Calculated properties

At the DFT (r2SCAN) level, Ag3Sn (space group Pm-3m) shows a principal component of the electric field gradient at the silver site of -1.88 ×10²¹ V/m², a silver electric field gradient (EFG) asymmetry parameter of 0.00 and a principal component of the electric field gradient at the tin site of 0.00 ×10²¹ V/m². At the r²SCAN+rVV10 level, rhombohedral NaLiSr2Br6 (space group No. 146) shows an average Bader volume per Na atom of 9.3 Å³, an average Bader volume per Li atom of 4.0 Å³, an average Bader volume per Sr atom of 20.0 Å³ and an average Bader volume per Br atom of 42.3 Å³.